{"compound": "fluorinated wurtzite ZnO(10-10), with 11.9 F per nm²", "system": "Si atom (bonded to N and 3 C) of intact adsorbed SiMe3(NMe2), coverage 0.75 per nm²", "method": "r2SCAN+rVV10", "remark": "the surface is metastable, as it has a lower form; a bond of the surface opens", "interatomic distance between bonded Si and N atoms [angstrom]": 1.83, "length of the shortest silicon–carbon bond [angstrom]": 1.86, "d_max(Si–C) [angstrom]": 1.87, "vertical distance above the highest heavy atom of the adsorbate-free surface [angstrom]": 2.4}
{"compound": "zinc-blende GaAs", "space_group": "F-43m", "system": "N on As's site next to Si on Ga's site, charge -1, Cs symmetry", "method": "RPBE at r2SCAN's lattice", "Si–N bond length at the defect (64-site supercell, single k-point) [angstrom]": 1.736}